Task: estimate the r²SCAN+rVV10 shifted to the HSE06 gap result for C₁₃H₁₂Cl₂N₂OZn [P-1, No. 2].
Answer: Abbe number 6.4

Task: estimate the r2SCAN meta-GGA result for AuRh₂La₄ [I-42d, No. 122].
Answer: gold electric field gradient (Vzz) -20.6 ×10²¹ V/m², electric field gradient asymmetry η at the gold nucleus 0.00, size of the Au NMR quadrupolar coupling CQ 272 MHz and highest-frequency Au NQR line 136 MHz

Q: What does r2SCAN meta-GGA give for Ir₂TaHfCa [I-4m2, No. 119]?
A: The iridium electric field gradient (Vzz) is -24.2 ×10²¹ V/m², the electric field gradient asymmetry η at the iridium nucleus is 0.31, the size of the Ir NMR quadrupolar coupling CQ is 478 MHz and the highest-frequency Ir NQR line is 243 MHz.

Q: What does r²SCAN+rVV10 give for SnScAuSe₃ [Pnma, No. 62]?
A: The gold electric field gradient (Vzz) is -33.5 ×10²¹ V/m², the electric field gradient asymmetry η at the gold nucleus is 0.15, the size of the Au NMR quadrupolar coupling CQ is 444 MHz and the highest-frequency Au NQR line is 223 MHz.